compound	space group	case	theory	remark	solution energy of Cd under Zr-rich conditions, relative to bulk Cd [eV]	solution energy of Cd under Si-rich conditions, relative to bulk Cd [eV]
zirconium disilicide	Cmcm, #63	substitutional cadmium impurity at the silicon site (CdSi), lowest-energy inequivalent site, rich limits bounded by the elemental phases or spontaneous vacancy formation, competing compounds not considered	RPBE on r2SCAN geometries	not checked against measurements	0.03	0.86